cubic iridium (Ir) (Fm-3m), randomly distributed substitutional Al on Ir sites, concentration of 2.9 per 100 host sites
functional: PBEsol
shortest distance from Al to the nearest Al: 2.79 Å
shortest distance from Al to the nearest Ir: 2.66 Å
shortest distance from Ir to the nearest Ir: 2.67 Å

cubic PdAl (P213), randomly distributed substitutional Pd on Al sites, Al-site fraction 12%, overall site fraction 6.2/100
functional: PBEsol
shortest distance from Al to the nearest Al: 2.85 Å
shortest distance from Al to the nearest Pd: 2.45 Å
shortest distance from Pd to the nearest Pd: 2.62 Å